DFT-PBEsol run on Pb3SSe2 (P-3m1) (remark: without LO-TO splitting) finished: highest phonon wavenumber at q = 0 (without LO–TO splitting) = 200 cm⁻¹
DFT-HSE06 run on HgZnSn2Sb4 (I-4), sheared by +4.5% between the [110] and [001] axes (remark: doubtful: the k-points may have missed a band edge, or a crossing of bands) finished: calculated direct band gap = 0.185 eV
optB88-vdW run on Li2BaCaAs2 (P-3m1) finished: reciprocal of the direction-averaged inverse hole effective mass = 0.190 m_e, VRH shear modulus G = 33.70 GPa, modulus of elasticity (Hill average) = 80.30 GPa, elastic stiffness constant C11 = 96.75 GPa, elastic stiffness constant C12 = 18.54 GPa
PBEsol+DMFT run on LaMn2Ge2N (Cmmm), +2% biaxial (001) strain at constant perpendicular cell length finished: long-time d-shell moment in the paramagnet (maximum over sites) = 2.650 μ_B, max. instantaneous d moment = 3.023 μ_B
DD-PBE0 run on NaRb2TlI6 (R-3) finished: calculated direct band gap = 1.705 eV
optB86b-vdW run on gallium antimonate (GaSbO4) (F-43m) finished: volume per atom = 25.4 A^3/atom
r2SCAN+D3(BJ) run on oxygen (O) (Cmcm) (remark: without LO-TO splitting) finished: highest phonon wavenumber at q = 0 (without LO–TO splitting) = 1625 cm⁻¹
optB88-vdW run on Sc6RuP2 (P-62m) finished: near-Fermi-level density of states (DOS, window half-width ≈ 0.2 eV) = 1.185 states/eV per atom